At the r²SCAN level, LiPaAsN (P4/nmm) shows a bulk modulus of 95 GPa.
According to r²SCAN, In₂Ta₂NbS₆ (R32, no. 155) has a bulk modulus of 33 GPa.
At the r2SCAN+rVV10 level, TiSbS₄ (C2/m, no. 12) shows a bulk modulus of 37 GPa.
According to r²SCAN, NdAgAs₂ (Pnma, no. 62) has a bulk modulus of 81 GPa.
At the r²SCAN level, Y4RhAl12 (Im-3m) shows a bulk modulus of 90 GPa.
According to r²SCAN, BaFeNiAs2 (I-4m2) has a bulk modulus of 67 GPa.
At the r²SCAN level, TiNiC (P-62m, no. 189) shows a bulk modulus of 272 GPa.
According to r²SCAN, Ca₂LaAg₂ (P4/mbm, no. 127) has a bulk modulus of 38 GPa.
According to r²SCAN, FeRh6Zn (P4/mmm) has a bulk modulus of 237 GPa.
At the r²SCAN level, V₆IrSi (Pm-3, no. 200) shows a bulk modulus of 230 GPa.
At the r²SCAN level, Fe7Co (Immm) shows a bulk modulus of 181 GPa.
At the r²SCAN level, Ti₃CAs (Cmcm, no. 63) shows a bulk modulus of 173 GPa.